Calculated properties

MnSn2Te4 (R-3m, rhombohedral), metal: Li, role: anode
functional: r²SCAN+rVV10
mean discharge potential against lithium with a lower cut-off of 0.05 V: 0.96 V
gravimetric Li capacity (0.05 V lower cut-off): 551 mAh/g
relative volume change upon reaction with lithium down to 0.05 V: 127 %